Calculated properties

formula	symmetry	system	method	remark	isotropic ¹³C hyperfine coupling a [MHz]	axial ¹³C hyperfine coupling b (A∥ = a + 2b) [MHz]	net spin on the atom (in its Voronoi cell) [electrons]
carbon (C)	Fd-3m	substitutional magnesium impurity paired with a carbon self-interstitial, charge -1, spin 1/2, about Cs symmetry, nucleus: C with 4 C at 1.34 to 1.51 Å, part of the defect, 1.34 Å from the atom with the most spin	DD-PBE0 on HSE06 geometries	-	-24.3	-2.07	0.003
4H-carborundum	P63mc	titanium-for-silicon substitution paired with a carbon self-interstitial, 4H polytype, charge +1, spin 1/2, on the quasi-cubic site of Si, about Cs symmetry, nucleus: C with 1 C at 1.29 Å, 2 Si at 1.89 Å and 1 Ti at 2.31 Å, with the most spin	DD-PBE0 on HSE06 geometries	this charge is never the stable one	27.9	26.6	0.283